Task: estimate the LDA result for CaZnSSe (Pmm2).
Answer: average electron effective mass 0.22 mₑ

Q: What does r2SCAN give for NbV2S3 (R32)?
A: The average volume per atom is 14.1 Å3/atom.

Task: estimate the N12 result for Sc6RuP2 (P-62m).
Answer: average volume per atom 18.1 Å3/atom

Task: estimate the PBEsol result for K2SeS (P63mc) (+3% isotropic strain within the (0001) plane) (remark: doubtful).
Answer: one-third of the trace of the high-frequency dielectric tensor 3.853 and mean long-wavelength refractive index 1.963

Task: estimate the PBEsol result for Ba3Y4O9 (R-3).
Answer: θD^el 386.4 K

Q: What does PBEsol give for NbMo2 (Cmcm)?
A: The mean density of states in a window of roughly ±0.2 eV centred on EF is 0.514 states/eV per atom.

Q: What does PET-MAD-S 1.6 (machine-learned potential) give for BaB2SiTe6 (P1) (on the lattice of BaB2SiSe6) (remark: without LO-TO splitting)?
A: The highest phonon wavenumber at q = 0 (without LO–TO splitting) is 632 1/cm.

Task: estimate the PBEsol result for GaAl6BN8 (P-4m2) (+2% biaxial strain in the (001) plane).
Answer: average volume per atom 10.1 Å3/atom

Task: estimate the HSE06 result for Ge7Si (Cm).
Answer: average volume per atom 22.6 Å3/atom

Q: What does PBEsol give for AlZn3 (R-3m) (remark: doubtful: the cells may differ in a second way, such as a distortion that only some of them made, so their differences needn't come from the stated change; without LO-TO splitting)?
A: The highest phonon wavenumber at q = 0 (without LO–TO splitting) is 260 1/cm.

Task: estimate the PET-MAD-S 1.6 (machine-learned potential) result for Rb2Mg2H4ClF (I4/mmm).
Answer: average volume per atom 16.1 Å3/atom

Task: estimate the r2SCAN result for K2BaSrI6 (R3) (-1.5% biaxial strain in the (0001) plane, other dimensions held).
Answer: average nearest-neighbor distance 3.323 Å, shortest bond length from Ba to its first coordination sphere 3.398 Å and longest Ba bond length in the first coordination shell 3.463 Å

Task: estimate the RPA@r²SCAN result for Cd3Ir2Ag (P4/mmm).
Answer: heat of formation 0.12 eV atom⁻¹

Q: What does r2SCAN give for Sr3Sc4O9 (R3)?
A: The average electron effective mass is 0.79 mₑ.

Q: What does rVV10 give for Bi3SbSeTe5 (Cm)?
A: The bulk modulus K is 34 GPa.

Q: What does SevenNet-0 (machine-learned potential) give for LaPtSb (P63/mmc)?
A: The C44 is 19.69 GPa, the VRH Poisson's ratio is 0.369, the longitudinal sound velocity vl (polycrystalline) is 3.450 km/s, the polycrystalline transverse sound velocity is 1.571 km/s and the θD^el is 178.0 K.

Task: estimate the PET-OMAD-S (machine-learned potential) result for NaIn3 (I4/mmm).
Answer: lowest q = 0 optical phonon frequency ν_opt (minus sign if imaginary) 80.75 1/cm

Task: estimate the PBEsol result for Rb4LiI5 (R-3m).
Answer: harmonic mean of the directional hole effective masses 4.735 mₑ

Task: estimate the SCAN result for Al2AsSb (P-4m2).
Answer: average electron effective mass 0.17 mₑ

Task: estimate the HSE06 result for AuInAg2 (P4/mmm).
Answer: mean density of states in a window of roughly ±0.2 eV centred on EF 0.237 states/eV per atom

Measurements on unstrained CuSbS2 (Pnma) find a band gap of 1.5 eV.
Q: What does RS-DDH give for chalcostibite copper antimony disulfide (uniaxial [010] strain of -1.6%)?
A: The calculated VBM–CBM gap is 1.60 eV.

Task: estimate the r2SCAN result for W4MoAl (P4/mmm).
Answer: average volume per atom 15.6 Å3/atom

Q: What does vdW-DF-C09 give for PbHgS2 (Amm2)?
A: The average volume per atom is 24.3 Å3/atom.

Task: estimate the r2SCAN result for RbCdClBr2 (P21/m) (remark: without LO-TO splitting).
Answer: highest phonon wavenumber at q = 0 (without LO–TO splitting) 255 1/cm

Task: estimate the PBEsol result for YInGaAlSb4 (Pm).
Answer: calculated min. direct gap 0.314 eV

Task: estimate the PET-OMat-S (machine-learned potential) result for Sr4As2N (I4/mmm) (remark: without LO-TO splitting).
Answer: highest phonon wavenumber at q = 0 (without LO–TO splitting) 370 1/cm

Task: estimate the HISS result for Sc6Co3NiZn2 (I4mm) (remark: doubtful).
Answer: average volume per atom 17.4 Å3/atom

Task: estimate the BLYP result for HfNi2Si2 (I4/mmm).
Answer: average volume per atom 14.3 Å3/atom

Q: What does LDA give for MgCd2Zn2Te5 (R3m) (remark: doubtful: it includes the strain energy of another functional's geometry)?
A: The heat of formation is -0.35 eV atom⁻¹.

Q: What does PBEsol give for YCO (C2/m) (remark: without LO-TO splitting)?
A: The highest phonon wavenumber at q = 0 (without LO–TO splitting) is 1892 1/cm.

Q: What does r2SCAN give for LaMg6Al2 (P4/mmm)?
A: The resistivity ρ at 300 K is 13.6 micro-ohm cm.

Q: What does PBEsol give for B3Al3P2Sb4 (P3m1)?
A: The mean density of states in a window of roughly ±0.4 eV centred on EF is 0.340 states/eV per atom.